scalar-relativistic ωB97M-V run on isolated neutral Si–Sb atom pair, lowest state found, impact parameter b = 0, vs. Ecm (remark: not checked against measurements) finished: minimum approach distance at an energy of 1000 eV = 0.553 Å
r2SCAN+rVV10 run on rock salt GaN with Zn on 8.33% of the cation sites and Ti on 8.33% of the cation sites, stress-free, one quasi-random Ga40Zn4Ti4N48 cell finished: mean Ga charge state from Bader partitioning, positive for electron loss = 1.75 e, mean Ti charge state from Bader partitioning, positive for electron loss = 2.10 e, mean Zn charge state from Bader partitioning, positive for electron loss = 1.22 e, mean N charge state from Bader partitioning, positive for electron loss = -1.74 e
ωB97M-V/SMD//B3LYP-D4 run on Y–O bond cleavage in YF2(H2O)-OY(OH)2(H2O) (a cluster model of Y2O3) by HF2⁻ in aqueous solution, microsolvated by 3 additional H2O, etchant at 1 M, associative route (new group binds the metal first), not the lowest identified (remark: this method missed its lab check; the metal has fewer neighbors than in many solids, so may react far more easily than its film; the metal may hold too few waters; ωB97M-V's barriers on metals are below measured ones; forms with a further bridge, which can be much lower, were left out) finished: Gibbs free energy of activation ΔG‡ at 25 °C for the greatest climb from the reactants or any previously reached minimum = 44.4 kJ mol⁻¹
harmonic transition-state theory on rev-vdW-DF2 run on the reaction RuF5* + Al* → RuF4* + AlF* on Ru(0001) (remark: this method missed its lab check on barriers; further bonds break past the saddle) finished: log10(kf/s⁻¹) at 200 °C, per site at unit coverages = 11.7, log10(kf/s⁻¹) at 300 °C, per site at unit coverages = 11.8, log10(kf/s⁻¹) at 400 °C, per site at unit coverages = 12.0, log10 of the site-normalized backward rate constant in s⁻¹ at unit coverages, 300 °C = -6.8
LC-ωPBE-D3(BJ)/SMD//B3LYP-D4 with no outer waters and a literature proton hydration energy run on cathodic half-reaction converting [Ir(OH)3(H2O)3]⁺ to neutral [Ir(OH)3(H2O)3] in aqueous media (remark: the same calculation in ωB97M-V/SMD missed its lab check; the method's mean absolute error on like measurements is 0.44 V) finished: standard reduction potential E° versus the standard hydrogen electrode = 0.52 V
r²SCAN run on amorphous In-Ga-Zn oxide (In:Ga:Zn = 3:1:1), In atom (neighbours O at 2.04, 2.12, 2.23, 2.25 and 2.46 Å; H at 1.96 Å; nearest metal Ga at 3.00 Å; 1.96 Å from the defect) at interstitial H (charge -1; as H on metal; nearest metals In at 2.0 Å, In at 2.0 Å, In at 2.8 Å, In at 2.9 Å and In at 3.0 Å) (remark: not checked against measurements; a learned potential made the glass; usually not the lowest form at this charge; includes a lasting rearrangement of the glass; without the cell's charged background, about 0.2 eV higher per unit of positive charge; with the core hole its sign may differ) finished: In 1s XPS binding energy shift (initial-state approximation) referenced to the mean of all In sites in the defect-free film = -0.09 eV, In 1s BE shift (initial state only, same atom, defective minus pristine) = -0.04 eV
CCSD(T)//PBE0-D3(BJ) run on gas-phase reaction Al(CH3CH(CH2)CH3)2F → Al(CH3CH(CH2)CH3)(CH3CHCH2)F + CH3 (remark: not checked against measurements) finished: reaction enthalpy ΔrH at T = 298 K = 327.9 kJ mol⁻¹
ωB97M-V/SMD//B3LYP-D4 run on the third transition state in the aqueous cleavage of the Si-O bond of SiF2-O in the ring SiF2O(SiH2O)3 (a cluster model of SiO2) by acid hydrolysis with H3O⁺, 3 further explicit waters, etchant at 1 mol/L, associative path; at this point: H transfer finished: Si-O Wiberg bond order (bond to the leaving group) = 0.45, q_IAO(central Si) = 1.98 e, IAO charge q(O) of the leaving atom = -0.91 e
PBEsol ΔSCF on r2SCAN+rVV10 geometries run on clean Ir(111), Si atom (in Br2Si; bonded to 2 Br, and to 2 Ir of the surface) of reacted SiBr4 (split into Br2Si (on Ir) and 2 × Br (on Ir)), θ = 0.98 nm⁻² (remark: its lab check passed, but had no case like this; other products may be lower) finished: Si 2p3/2 XPS peak position on a Fermi-referenced binding-energy scale calibrated with one measured line = 100.34 eV
RPBE + transition-state theory with r2SCAN vibrations run on surface monovacancy on (321)-oriented bcc Mo, unreconstructed (remark: the same calculation in r2SCAN missed its lab check on pure metals' adatoms; a lower path may exist) finished: log10 of the defect diffusion coefficient in cm²/s at 300 °C perpendicular to [-111] = -21.7, log10 of the surface-layer thickness times mass-transport surface diffusivity, δD_s, in cm³/s at 100 °C, transverse to [-111] = -47.8, log10 of the surface-layer thickness times mass-transport surface diffusivity, δD_s, in cm³/s at 300 °C, transverse to [-111] = -33.9, log10 of the surface-layer thickness times mass-transport surface diffusivity, δD_s, in cm³/s at 400 °C, transverse to [-111] = -30.0
ωB97M-V/SMD//B3LYP-D4 run on aqueous cleavage of the P-O bond of [PH(O)(OH)-OPH(O)2]⁻ by water, direct pathway with no adduct intermediate, in pure water, 3 extra water molecules treated explicitly (remark: this method missed its lab check; the change with temperature is unreliable) finished: Gibbs free energy of activation ΔG‡ at 80 °C for the greatest climb from the reactants or any previously reached minimum = 98.7 kJ mol⁻¹, log10(k_Eyring/s⁻¹) per bond at 80 °C in pure water = -1.7, Gibbs free energy of activation ΔG‡ at 160 °C for the greatest climb from the reactants or any previously reached minimum = 111.3 kJ mol⁻¹, log10(k_Eyring/s⁻¹) per bond at 160 °C in pure water = -0.5
RPBE//rev-vdW-DF2 run on Ta(NH)Br3(ads) on nitrogen-terminated ε-TaN(10-11) (remark: the same calculation in rev-vdW-DF2 missed its lab check; some starts fell apart, so it may be short-lived) finished: formation energy w.r.t. Ta(s) + HBr(g) + NH3(g) + H2(g) = -5.40 eV